Relaxed structures from a DFT study of Be on Al's site next to C on N's site in AlN (P63mc)

They can include metastable forms and reference structures, such as a clean host or a free molecule. Learned potentials proposed many of the starting structures, and made any amorphous part.

A periodic cell (Al149BeCN149), relaxed in r2SCAN:
300
Lattice="15.5355 0 0 -7.7677 13.4541 0 0 0 14.9367" pbc="T T T"
Al -0.005 1.792 0.002
Al 3.105 1.794 0
Al 6.213 1.794 0.001
Al 1.551 4.485 0
Al 4.659 4.486 0
Al 10.873 4.478 -0.001
Al -3.108 7.175 -0.001
Al 3.105 7.179 0.001
Al 9.32 7.175 -0.001
Al -4.662 9.867 -0.001
Al -1.549 9.87 -0.001
Al 7.762 9.869 -0.001
N -0.003 1.794 1.902
N 3.104 1.796 1.901
N 6.208 1.796 1.901
N 9.296 1.831 1.894
N 12.437 1.821 1.897
N -1.551 4.491 1.898
N 1.552 4.485 1.901
N 4.657 4.485 1.9
N 7.759 4.493 1.897
N 10.873 4.491 1.901
N -3.108 7.176 1.9
N -0.004 7.169 1.898
N 3.105 7.175 1.902
N 6.217 7.165 1.897
N 9.321 7.175 1.9
N 1.535 9.844 1.896
N 4.684 9.829 1.895
N -4.661 9.866 1.9
N -1.56 9.864 1.901
N 7.774 9.862 1.902
N -6.205 12.559 1.898
N -3.118 12.56 1.897
N -0.041 12.559 1.894
N 6.253 12.553 1.896
C 3.121 12.553 2.133
Al 1.552 0.897 2.488
Al 4.656 0.898 2.488
Al 7.763 0.899 2.485
Al 13.977 0.893 2.486
Al 10.859 1.008 2.492
Al -0.001 3.588 2.488
Al 3.104 3.588 2.489
Al 6.21 3.59 2.488
Al 9.308 3.611 2.486
Al 12.434 3.606 2.486
Al -1.555 6.279 2.488
Al 1.552 6.278 2.488
Al 4.659 6.278 2.488
Al 7.767 6.279 2.488
Al 10.874 6.282 2.49
Al 6.229 8.948 2.487
Al -3.111 8.968 2.489
Al -0.013 8.954 2.486
Al 3.108 8.973 2.485
Al 9.324 8.967 2.49
Al 1.453 11.616 2.492
Al 4.761 11.597 2.493
Al -4.662 11.66 2.488
Al -1.578 11.659 2.486
Al 7.791 11.657 2.487
N 1.552 0.896 4.39
N 4.658 0.897 4.39
N 7.764 0.899 4.388
N 10.872 0.91 4.4
N 13.981 0.896 4.388
N -0.002 3.589 4.39
N 3.105 3.588 4.39
N 6.213 3.589 4.39
N 9.318 3.592 4.39
N 12.428 3.592 4.389
N -1.555 6.279 4.39
N 1.551 6.279 4.39
N 4.66 6.279 4.39
N 7.768 6.279 4.39
N 10.874 6.28 4.391
N -3.108 8.969 4.391
N -0.003 8.967 4.389
N 3.107 8.969 4.388
N 6.218 8.965 4.39
N 9.322 8.968 4.391
N -4.661 11.659 4.39
N -1.559 11.66 4.389
N 1.543 11.656 4.398
N 4.674 11.651 4.404
N 7.773 11.659 4.39
Al 0 1.795 4.977
Al 3.105 1.794 4.979
Al 6.21 1.796 4.977
Al 9.308 1.801 4.983
Al 12.437 1.8 4.982
Al -1.554 4.487 4.98
Al 1.552 4.485 4.979
Al 4.658 4.485 4.979
Al 7.765 4.487 4.981
Al 10.873 4.487 4.98
Al -3.108 7.176 4.98
Al -0.002 7.174 4.98
Al 3.106 7.173 4.977
Al 6.215 7.172 4.981
Al 9.321 7.175 4.98
Al -4.661 9.866 4.98
Al -1.556 9.866 4.979
Al 1.553 9.855 4.981
Al 4.662 9.853 4.984
Al 7.769 9.865 4.98
Al -6.212 12.557 4.981
Al -3.111 12.558 4.981
Al -0.012 12.564 4.982
Al 3.109 12.556 4.967
Al 6.226 12.561 4.984
N -0.001 1.794 6.879
N 3.106 1.794 6.879
N 6.213 1.794 6.879
N 9.318 1.795 6.88
N 12.428 1.795 6.88
N -1.555 4.485 6.88
N 1.552 4.485 6.879
N 4.659 4.485 6.879
N 7.766 4.485 6.881
N 10.874 4.485 6.88
N -3.108 7.176 6.88
N -0.001 7.176 6.88
N 3.106 7.176 6.879
N 6.213 7.175 6.881
N 9.32 7.175 6.881
N -4.661 9.867 6.881
N -1.554 9.867 6.88
N 1.553 9.865 6.879
N 4.66 9.864 6.881
N 7.767 9.866 6.881
N -6.214 12.557 6.881
N -3.108 12.558 6.881
N -0.002 12.558 6.88
N 3.107 12.557 6.87
N 6.216 12.558 6.881
Al 1.552 0.897 7.47
Al 4.659 0.898 7.469
Al 7.765 0.898 7.471
Al 10.874 0.897 7.465
Al 13.982 0.898 7.471
Al -0.001 3.588 7.469
Al 3.105 3.588 7.469
Al 6.212 3.588 7.47
Al 9.32 3.589 7.471
Al 12.427 3.589 7.471
Al -1.555 6.279 7.471
Al 1.552 6.278 7.469
Al 4.659 6.278 7.47
Al 7.767 6.279 7.471
Al 10.874 6.279 7.47
Al -3.108 8.969 7.47
Al -0.002 8.969 7.47
Al 3.106 8.968 7.471
Al 6.215 8.968 7.471
Al 9.321 8.969 7.47
Al -4.661 11.66 7.471
Al -1.556 11.66 7.471
Al 1.553 11.661 7.465
Al 4.66 11.66 7.465
Al 7.769 11.659 7.471
N 1.552 0.897 9.369
N 4.659 0.897 9.369
N 7.767 0.897 9.37
N 10.873 0.896 9.365
N 13.98 0.897 9.371
N -0.002 3.588 9.369
N 3.105 3.588 9.369
N 6.213 3.588 9.369
N 9.32 3.587 9.37
N 12.427 3.587 9.37
N -1.554 6.279 9.371
N 1.552 6.279 9.369
N 4.659 6.279 9.369
N 7.766 6.279 9.371
N 10.874 6.278 9.369
N -3.108 8.97 9.369
N 0 8.97 9.37
N 3.106 8.971 9.371
N 6.213 8.97 9.37
N 9.32 8.969 9.369
N -4.662 11.661 9.371
N -1.554 11.661 9.37
N 1.553 11.661 9.365
N 4.659 11.661 9.365
N 7.766 11.66 9.37
Al -0.002 1.794 9.96
Al 3.105 1.794 9.959
Al 6.212 1.794 9.96
Al 9.321 1.793 9.959
Al 12.425 1.793 9.96
Al -1.555 4.484 9.96
Al 1.552 4.485 9.959
Al 4.659 4.485 9.959
Al 7.766 4.484 9.96
Al 10.874 4.485 9.96
Al -3.108 7.176 9.959
Al -0.001 7.176 9.96
Al 3.106 7.176 9.96
Al 6.213 7.176 9.96
Al 9.32 7.176 9.959
Al -4.662 9.866 9.959
Al -1.554 9.867 9.96
Al 1.552 9.868 9.96
Al 4.66 9.868 9.959
Al 7.767 9.866 9.96
Al -6.216 12.557 9.96
Al -3.108 12.558 9.96
Al 0 12.557 9.959
Al 3.106 12.557 9.955
Al 6.212 12.556 9.959
N -0.003 1.793 11.859
N 3.105 1.794 11.859
N 6.213 1.794 11.858
N 9.322 1.792 11.86
N 12.424 1.791 11.86
N -1.556 4.484 11.86
N 1.551 4.485 11.859
N 4.659 4.485 11.859
N 7.767 4.484 11.86
N 10.874 4.484 11.858
N -3.108 7.176 11.859
N -0.001 7.177 11.86
N 3.106 7.177 11.859
N 6.212 7.177 11.86
N 9.32 7.176 11.859
N -4.662 9.866 11.859
N -1.554 9.867 11.858
N 1.553 9.87 11.86
N 4.659 9.869 11.86
N 7.766 9.867 11.858
N -6.217 12.557 11.86
N -3.107 12.557 11.86
N 0.002 12.557 11.86
N 3.106 12.557 11.853
N 6.21 12.556 11.86
Al 1.551 0.897 12.449
Al 4.659 0.897 12.449
Al 7.766 0.897 12.45
Al -0.002 3.587 12.449
Al 3.105 3.588 12.449
Al 6.212 3.588 12.449
Al -1.555 6.279 12.448
Al 1.552 6.279 12.449
Al 4.659 6.279 12.449
Al 7.767 6.279 12.448
Al 10.874 6.278 12.448
Al -3.107 8.97 12.448
Al 9.32 8.97 12.448
Al -4.662 11.66 12.448
Al 10.873 0.893 12.454
Al 13.98 0.896 12.451
Al 9.321 3.586 12.45
Al 12.425 3.585 12.451
Al 0 8.972 12.451
Al 3.106 8.97 12.451
Al 6.212 8.972 12.45
Al -1.552 11.661 12.45
Al 1.556 11.663 12.454
Al 4.656 11.662 12.454
Al 7.764 11.66 12.451
N 1.551 0.897 14.348
N 4.659 0.898 14.348
N 7.763 0.899 14.347
N 13.981 0.897 14.348
N -0.002 3.587 14.348
N 3.105 3.588 14.348
N 6.212 3.588 14.348
N 9.325 3.574 14.348
N 12.421 3.572 14.349
N -1.554 6.278 14.347
N 1.553 6.279 14.348
N 4.658 6.28 14.348
N 7.766 6.279 14.347
N 10.874 6.276 14.348
N -3.106 8.971 14.348
N 0.01 8.982 14.349
N 3.106 8.968 14.348
N 6.203 8.981 14.348
N 9.319 8.971 14.348
N -4.662 11.661 14.347
N -1.54 11.664 14.348
N 7.751 11.663 14.348
N 10.871 0.819 14.362
N 1.62 11.701 14.362
N 4.592 11.699 14.362
Be 3.106 12.557 14.51
Al 9.333 1.762 14.931
Al 12.41 1.759 14.932
Al -1.559 4.479 14.934
Al 7.769 4.48 14.933
Al 0.002 7.182 14.934
Al 6.21 7.181 14.934
Al 1.574 9.898 14.932
Al 4.639 9.895 14.932
Al -6.222 12.557 14.934
Al -3.103 12.557 14.933
Al 0.034 12.563 14.931
Al 6.177 12.56 14.933

A periodic cell (Al149BeCN149, charge -1, net moment 1 μB), relaxed in r2SCAN:
300
Lattice="15.5355 0 0 -7.7677 13.4541 0 0 0 14.9367" pbc="T T T"
Al -0.008 1.79 0.003
Al 3.106 1.792 0.001
Al 6.22 1.79 0.003
Al 9.343 1.757 0.001
Al 12.405 1.757 0.001
Al -1.56 4.478 -0.001
Al 1.552 4.486 0.001
Al 4.661 4.486 0.001
Al 7.773 4.478 -0.001
Al 10.874 4.476 -0.001
Al -3.107 7.175 0
Al 0.002 7.184 -0.001
Al 3.106 7.184 0.003
Al 6.211 7.184 -0.001
Al 9.32 7.175 0
Al -4.661 9.867 0
Al -1.546 9.871 -0.001
Al 1.573 9.904 0.001
Al 4.64 9.904 0.001
Al 7.759 9.871 -0.001
Al -6.223 12.556 -0.001
Al -3.099 12.556 -0.001
Al 0.042 12.556 0.001
Al 6.171 12.556 0.001
N 0.001 1.795 1.902
N 3.106 1.795 1.902
N 6.212 1.795 1.902
N 9.303 1.832 1.898
N 12.446 1.832 1.898
N -1.549 4.493 1.899
N 1.554 4.484 1.902
N 4.659 4.484 1.902
N 7.762 4.493 1.899
N 10.874 4.494 1.901
N -3.109 7.176 1.901
N -0.006 7.167 1.899
N 3.106 7.174 1.902
N 6.218 7.167 1.899
N 9.322 7.176 1.901
N 1.529 9.832 1.898
N 4.684 9.832 1.898
N -4.661 9.865 1.901
N -1.562 9.862 1.901
N 7.775 9.862 1.901
N -6.205 12.557 1.899
N -3.118 12.557 1.899
N -0.043 12.554 1.898
N 6.256 12.554 1.898
C 3.106 12.557 1.981
Al 1.551 0.896 2.487
Al 4.661 0.896 2.487
Al 7.777 0.891 2.481
Al 10.874 0.942 2.468
Al 13.971 0.891 2.481
Al -0.002 3.587 2.487
Al 3.106 3.588 2.489
Al 6.215 3.587 2.487
Al 9.315 3.601 2.487
Al 12.433 3.601 2.487
Al -1.554 6.279 2.489
Al 1.553 6.28 2.487
Al 4.66 6.28 2.487
Al 7.767 6.279 2.489
Al 10.874 6.281 2.489
Al -3.11 8.968 2.489
Al -0.009 8.958 2.487
Al 3.106 8.981 2.481
Al 6.222 8.958 2.487
Al 9.323 8.968 2.489
Al 1.514 11.638 2.468
Al 4.699 11.638 2.468
Al -4.661 11.66 2.489
Al -1.568 11.659 2.487
Al 7.781 11.659 2.487
N 1.554 0.897 4.39
N 4.659 0.897 4.39
N 7.766 0.898 4.387
N 10.874 0.921 4.397
N 13.983 0.898 4.387
N 0 3.589 4.39
N 3.106 3.588 4.391
N 6.213 3.589 4.39
N 9.318 3.597 4.391
N 12.43 3.597 4.391
N -1.555 6.279 4.391
N 1.552 6.278 4.39
N 4.661 6.278 4.39
N 7.768 6.279 4.391
N 10.874 6.281 4.391
N -3.11 8.968 4.391
N -0.007 8.963 4.391
N 3.106 8.968 4.387
N 6.22 8.963 4.391
N 9.323 8.968 4.391
N 1.532 11.649 4.397
N 4.68 11.649 4.397
N -4.661 11.659 4.391
N -1.563 11.658 4.391
N 7.776 11.658 4.391
Al 3.106 12.557 4.926
Al -0.002 1.793 4.974
Al 3.106 1.794 4.978
Al 6.215 1.793 4.974
Al 9.319 1.798 4.973
Al 12.429 1.798 4.973
Al -1.554 4.486 4.979
Al 1.553 4.485 4.978
Al 4.66 4.485 4.978
Al 7.767 4.486 4.979
Al 10.874 4.486 4.978
Al -3.108 7.176 4.98
Al -0.002 7.175 4.979
Al 3.106 7.178 4.974
Al 6.215 7.175 4.979
Al 9.321 7.176 4.98
Al -4.661 9.866 4.98
Al -1.555 9.866 4.978
Al 1.55 9.863 4.973
Al 4.663 9.863 4.973
Al 7.768 9.866 4.978
Al -6.213 12.557 4.979
Al -3.109 12.557 4.979
Al -0.005 12.557 4.973
Al 6.217 12.557 4.973
N 0.001 1.795 6.877
N 3.106 1.794 6.879
N 6.212 1.795 6.877
N 9.316 1.797 6.876
N 12.432 1.797 6.876
N -1.553 4.486 6.881
N 1.553 4.485 6.879
N 4.66 4.485 6.879
N 7.766 4.486 6.881
N 10.874 4.486 6.88
N -3.108 7.176 6.881
N -0.001 7.174 6.881
N 3.106 7.174 6.877
N 6.214 7.174 6.881
N 9.321 7.176 6.881
N -4.661 9.867 6.881
N -1.555 9.866 6.88
N 1.552 9.861 6.876
N 4.661 9.861 6.876
N 7.768 9.866 6.88
N -6.213 12.558 6.881
N -3.109 12.558 6.881
N -0.006 12.559 6.876
N 3.106 12.557 6.852
N 6.219 12.559 6.876
Al 10.874 0.893 7.449
Al 1.556 11.662 7.449
Al 4.657 11.662 7.449
Al 1.552 0.897 7.468
Al 4.661 0.897 7.468
Al 7.767 0.897 7.465
Al 13.981 0.897 7.465
Al -0.001 3.587 7.468
Al 3.106 3.588 7.468
Al 6.214 3.587 7.468
Al 9.32 3.586 7.468
Al 12.428 3.586 7.468
Al -1.554 6.278 7.47
Al 1.553 6.279 7.468
Al 4.659 6.279 7.468
Al 7.767 6.278 7.47
Al 10.874 6.278 7.469
Al -3.107 8.97 7.469
Al 0.001 8.97 7.468
Al 3.106 8.97 7.465
Al 6.212 8.97 7.468
Al 9.32 8.97 7.469
Al -4.661 11.661 7.47
Al -1.553 11.661 7.468
Al 7.766 11.661 7.468
N 1.553 0.897 9.369
N 4.66 0.897 9.369
N 7.767 0.897 9.366
N 10.874 0.897 9.351
N 13.981 0.897 9.366
N -0.001 3.588 9.369
N 3.106 3.588 9.369
N 6.213 3.588 9.369
N 9.321 3.587 9.368
N 12.428 3.587 9.368
N -1.554 6.278 9.37
N 1.553 6.279 9.369
N 4.66 6.279 9.369
N 7.767 6.278 9.37
N 10.874 6.279 9.369
N -3.108 8.969 9.369
N 0 8.97 9.368
N 3.106 8.97 9.366
N 6.213 8.97 9.368
N 9.321 8.969 9.369
N -4.661 11.661 9.37
N -1.554 11.661 9.368
N 1.553 11.66 9.351
N 4.66 11.66 9.351
N 7.767 11.661 9.368
Al 3.106 12.557 9.945
Al -0.003 1.792 9.959
Al 3.106 1.793 9.959
Al 6.216 1.792 9.959
Al 9.325 1.789 9.956
Al 12.423 1.789 9.956
Al -1.556 4.483 9.96
Al 1.552 4.485 9.959
Al 4.661 4.485 9.959
Al 7.768 4.483 9.96
Al 10.874 4.483 9.959
Al -3.108 7.176 9.96
Al 0 7.178 9.96
Al 3.106 7.179 9.959
Al 6.213 7.178 9.96
Al 9.321 7.176 9.96
Al -4.661 9.867 9.96
Al -1.552 9.867 9.959
Al 1.555 9.873 9.956
Al 4.658 9.873 9.956
Al 7.765 9.867 9.959
Al -6.217 12.557 9.96
Al -3.106 12.557 9.96
Al 0.006 12.556 9.956
Al 6.207 12.556 9.956
N 3.106 12.557 11.831
N -0.002 1.793 11.858
N 3.106 1.794 11.859
N 6.215 1.793 11.858
N 9.324 1.79 11.854
N 12.424 1.79 11.854
N -1.556 4.484 11.859
N 1.552 4.485 11.859
N 4.66 4.485 11.859
N 7.768 4.484 11.859
N 10.874 4.484 11.857
N -3.108 7.176 11.858
N 0 7.177 11.859
N 3.106 7.177 11.858
N 6.213 7.177 11.859
N 9.321 7.176 11.858
N -4.661 9.866 11.858
N -1.554 9.867 11.857
N 1.555 9.872 11.854
N 4.658 9.872 11.854
N 7.766 9.867 11.857
N -6.217 12.557 11.859
N -3.106 12.557 11.859
N 0.005 12.556 11.854
N 6.208 12.556 11.854
Al 1.551 0.897 12.45
Al 4.662 0.897 12.45
Al -0.002 3.586 12.45
Al 3.106 3.588 12.45
Al 6.215 3.586 12.45
Al -1.554 6.278 12.449
Al 1.554 6.281 12.45
Al 4.659 6.281 12.45
Al 7.766 6.278 12.449
Al 10.874 6.276 12.449
Al -3.106 8.971 12.449
Al 9.318 8.971 12.449
Al -4.661 11.661 12.449
Al 7.773 0.894 12.451
Al 10.874 0.879 12.469
Al 13.976 0.894 12.451
Al 9.323 3.579 12.451
Al 12.425 3.579 12.451
Al 0.005 8.976 12.451
Al 3.106 8.976 12.451
Al 6.208 8.976 12.451
Al -1.545 11.662 12.451
Al 1.569 11.67 12.469
Al 4.644 11.67 12.469
Al 7.758 11.662 12.451
N 1.552 0.898 14.348
N 4.661 0.898 14.348
N 7.766 0.898 14.346
N 13.982 0.898 14.346
N 0 3.587 14.348
N 3.106 3.588 14.349
N 6.213 3.587 14.348
N 9.324 3.576 14.347
N 12.424 3.576 14.347
N -1.554 6.278 14.347
N 1.554 6.279 14.348
N 4.659 6.279 14.348
N 7.766 6.278 14.347
N 10.874 6.277 14.348
N -3.106 8.97 14.348
N 0.008 8.979 14.347
N 3.106 8.968 14.346
N 6.205 8.979 14.347
N 9.319 8.97 14.348
N -4.661 11.661 14.347
N -1.542 11.663 14.347
N 7.755 11.663 14.347
N 10.874 0.835 14.355
N 1.607 11.691 14.355
N 4.606 11.691 14.355
Be 3.106 12.557 14.733

A periodic cell (Al149BeCN149, charge -2), relaxed in r2SCAN:
300
Lattice="15.5355 0 0 -7.7677 13.4541 0 0 0 14.9367" pbc="T T T"
Al 0.004 1.792 0.004
Al 3.106 1.793 0.004
Al 6.209 1.792 0.004
Al 9.339 1.762 0.003
Al 12.409 1.762 0.003
Al -1.553 4.484 0.003
Al 1.553 4.486 0.004
Al 4.659 4.486 0.004
Al 7.766 4.484 0.003
Al -3.107 7.172 0.001
Al 0.003 7.18 0.003
Al 3.106 7.179 0.004
Al 6.21 7.181 0.003
Al 9.32 7.172 0.001
Al -4.661 9.867 0.002
Al -1.543 9.873 0
Al 1.568 9.892 0.002
Al 4.645 9.892 0.002
Al 7.755 9.873 0
Al -6.225 12.558 0.001
Al -3.098 12.558 0.001
Be 3.106 12.555 0.041
N 0.014 1.797 1.908
N 3.106 1.795 1.906
N 6.199 1.797 1.908
N 9.281 1.815 1.93
N 12.467 1.815 1.93
N -1.546 4.493 1.906
N 1.555 4.485 1.906
N 4.658 4.485 1.906
N 7.759 4.493 1.906
N 10.874 4.486 1.903
N -3.107 7.176 1.903
N 0 7.173 1.905
N 3.106 7.169 1.906
N 6.213 7.173 1.905
N 9.32 7.176 1.903
N 1.549 9.848 1.908
N 4.664 9.848 1.908
N -4.661 9.866 1.904
N -1.556 9.864 1.903
N 7.768 9.864 1.903
N 3.106 12.513 1.9
N -6.213 12.557 1.904
N -3.11 12.557 1.904
N -0.005 12.558 1.905
N 6.218 12.558 1.905
Al 10.874 0.866 2.345
Al 1.554 0.896 2.492
Al 4.659 0.896 2.492
Al 7.764 0.896 2.487
Al 13.985 0.896 2.487
Al -0.001 3.587 2.49
Al 3.106 3.587 2.492
Al 6.214 3.587 2.49
Al 9.317 3.585 2.488
Al 12.432 3.585 2.488
Al -1.553 6.279 2.491
Al 1.553 6.279 2.492
Al 4.66 6.279 2.492
Al 7.765 6.279 2.491
Al 10.874 6.274 2.486
Al -3.106 8.97 2.489
Al 0.002 8.97 2.488
Al 3.106 8.971 2.486
Al 6.21 8.97 2.488
Al 9.319 8.97 2.489
Al -4.661 11.661 2.489
Al -1.546 11.663 2.482
Al 1.574 11.664 2.454
Al 4.639 11.664 2.454
Al 7.759 11.663 2.482
N 10.874 0.898 4.339
N 1.556 0.896 4.394
N 4.657 0.896 4.394
N 7.756 0.894 4.392
N 13.993 0.894 4.392
N 0.001 3.589 4.394
N 3.106 3.587 4.395
N 6.211 3.589 4.394
N 9.319 3.599 4.393
N 12.429 3.599 4.393
N -1.554 6.281 4.394
N 1.553 6.277 4.394
N 4.66 6.277 4.394
N 7.767 6.281 4.394
N 10.874 6.283 4.39
N -3.109 8.969 4.392
N -0.005 8.965 4.392
N 3.106 8.964 4.391
N 6.218 8.965 4.392
N 9.322 8.969 4.392
N -4.661 11.659 4.392
N -1.56 11.657 4.388
N 1.543 11.652 4.381
N 4.67 11.652 4.381
N 7.773 11.657 4.388
Al 9.332 1.786 4.938
Al 12.417 1.786 4.938
Al 3.106 12.564 4.924
Al -0.002 1.792 4.978
Al 3.106 1.792 4.982
Al 6.215 1.792 4.978
Al -1.556 4.484 4.978
Al 1.552 4.484 4.981
Al 4.661 4.484 4.981
Al 7.768 4.484 4.978
Al 10.874 4.485 4.974
Al -3.108 7.175 4.979
Al -0.001 7.177 4.981
Al 3.106 7.177 4.98
Al 6.214 7.177 4.981
Al 9.321 7.175 4.979
Al -4.661 9.866 4.98
Al -1.553 9.867 4.977
Al 1.553 9.87 4.967
Al 4.66 9.87 4.967
Al 7.766 9.867 4.977
Al -6.216 12.555 4.979
Al -3.106 12.555 4.979
Al 0.002 12.553 4.965
Al 6.211 12.553 4.965
N 3.106 12.556 6.845
N 0.002 1.795 6.879
N 3.106 1.794 6.883
N 6.21 1.795 6.879
N 9.32 1.794 6.853
N 12.428 1.794 6.853
N -1.552 4.486 6.879
N 1.554 4.485 6.882
N 4.659 4.485 6.882
N 7.765 4.486 6.879
N 10.874 4.488 6.875
N -3.108 7.176 6.881
N -0.001 7.175 6.882
N 3.106 7.174 6.881
N 6.214 7.175 6.882
N 9.321 7.176 6.881
N -4.661 9.866 6.882
N -1.555 9.866 6.88
N 1.552 9.862 6.871
N 4.66 9.862 6.871
N 7.768 9.866 6.88
N -6.214 12.556 6.881
N -3.108 12.556 6.881
N -0.004 12.555 6.868
N 6.217 12.555 6.868
Al 10.874 0.894 7.441
Al 1.557 11.663 7.448
Al 4.656 11.663 7.448
Al 1.551 0.896 7.471
Al 4.662 0.896 7.471
Al 7.773 0.895 7.455
Al 13.975 0.895 7.455
Al -0.002 3.586 7.47
Al 3.106 3.587 7.472
Al 6.215 3.586 7.47
Al 9.322 3.581 7.457
Al 12.426 3.581 7.457
Al -1.554 6.277 7.471
Al 1.553 6.279 7.472
Al 4.66 6.279 7.472
Al 7.767 6.277 7.471
Al 10.874 6.276 7.471
Al -3.106 8.97 7.472
Al 0.003 8.972 7.469
Al 3.106 8.973 7.466
Al 6.21 8.972 7.469
Al 9.319 8.97 7.472
Al -4.661 11.661 7.472
Al -1.549 11.662 7.47
Al 7.762 11.662 7.47
N 10.874 0.896 9.335
N 1.551 11.659 9.343
N 4.662 11.659 9.343
N 1.553 0.896 9.37
N 4.66 0.896 9.37
N 7.767 0.894 9.353
N 13.981 0.894 9.353
N -0.001 3.588 9.368
N 3.106 3.588 9.371
N 6.213 3.588 9.368
N 9.321 3.588 9.355
N 12.427 3.588 9.355
N -1.554 6.279 9.371
N 1.553 6.279 9.371
N 4.66 6.279 9.371
N 7.767 6.279 9.371
N 10.874 6.279 9.371
N -3.107 8.97 9.372
N 0.001 8.971 9.369
N 3.106 8.971 9.365
N 6.212 8.971 9.369
N 9.32 8.97 9.372
N -4.661 11.661 9.373
N -1.552 11.661 9.369
N 7.765 11.661 9.369
Al 3.106 12.559 9.949
Al -0.009 1.79 9.96
Al 3.106 1.792 9.962
Al 6.222 1.79 9.96
Al 9.328 1.787 9.955
Al 12.421 1.787 9.955
Al -1.559 4.48 9.961
Al 1.551 4.484 9.962
Al 4.662 4.484 9.962
Al 7.772 4.48 9.961
Al 10.874 4.477 9.959
Al -3.108 7.174 9.964
Al 0 7.179 9.963
Al 3.106 7.182 9.962
Al 6.213 7.179 9.963
Al 9.321 7.174 9.964
Al -4.661 9.867 9.964
Al -1.55 9.869 9.964
Al 1.556 9.879 9.965
Al 4.657 9.879 9.965
Al 7.763 9.869 9.964
Al -6.219 12.557 9.964
Al -3.103 12.557 9.964
Al 0.012 12.558 9.964
Al 6.201 12.558 9.964
N 9.314 1.796 11.831
N 12.434 1.796 11.831
N 3.106 12.545 11.811
N 0 1.794 11.855
N 3.106 1.793 11.86
N 6.212 1.794 11.855
N -1.554 4.486 11.857
N 1.553 4.485 11.86
N 4.66 4.485 11.86
N 7.767 4.486 11.857
N 10.874 4.482 11.857
N -3.108 7.176 11.862
N 0 7.178 11.86
N 3.106 7.176 11.859
N 6.213 7.178 11.86
N 9.321 7.176 11.862
N -4.661 9.866 11.862
N -1.553 9.868 11.862
N 1.555 9.871 11.858
N 4.658 9.871 11.858
N 7.765 9.868 11.862
N -6.217 12.556 11.862
N -3.105 12.556 11.862
N 0.009 12.558 11.859
N 6.204 12.558 11.859
Al 1.548 0.897 12.452
Al 4.665 0.897 12.452
Al 7.783 0.899 12.461
Al 10.874 0.869 12.527
Al 13.965 0.899 12.461
Al -0.005 3.584 12.451
Al 3.106 3.587 12.451
Al 6.217 3.584 12.451
Al 9.323 3.568 12.459
Al 12.425 3.568 12.459
Al -1.553 6.276 12.453
Al 1.553 6.281 12.452
Al 4.659 6.281 12.452
Al 7.766 6.276 12.453
Al 10.874 6.27 12.454
Al -3.104 8.971 12.454
Al 0.01 8.978 12.457
Al 3.106 8.979 12.455
Al 6.203 8.978 12.457
Al 9.317 8.971 12.454
Al -4.661 11.662 12.454
Al -1.537 11.667 12.459
Al 1.586 11.68 12.504
Al 4.626 11.68 12.504
Al 7.75 11.667 12.459
N 7.728 0.904 14.35
N 14.02 0.904 14.35
C 10.874 0.801 14.43
N 1.562 0.898 14.35
N 4.651 0.898 14.35
N 0.008 3.592 14.351
N 3.106 3.588 14.351
N 6.205 3.592 14.351
N 9.301 3.605 14.351
N 12.448 3.605 14.351
N -1.548 6.283 14.351
N 1.554 6.276 14.351
N 4.658 6.276 14.351
N 7.761 6.283 14.351
N 10.874 6.277 14.353
N -3.106 8.97 14.353
N 0.003 8.964 14.353
N 3.106 8.955 14.351
N 6.21 8.964 14.353
N 9.319 8.97 14.353
N 1.573 11.645 14.372
N 4.64 11.645 14.372
N -4.661 11.661 14.353
N -1.547 11.664 14.355
N 7.76 11.664 14.355
Al 10.874 4.46 14.933
Al 0.057 12.563 14.932
Al 6.156 12.563 14.932
